DFT results

PET-MAD-S 1.6 (machine-learned potential) run on MgZnO2 (space group Pmc21, orthorhombic), under uniaxial strain of -0.8% in the [100] direction finished: lowest q = 0 optical phonon frequency ν_opt (minus sign if imaginary) = 97.45 cm-1
PBE run on Ga2CS (space group P3m1), +2% biaxial strain in the (0001) plane finished: lowest q = 0 optical phonon frequency ν_opt (minus sign if imaginary) = 98.80 cm-1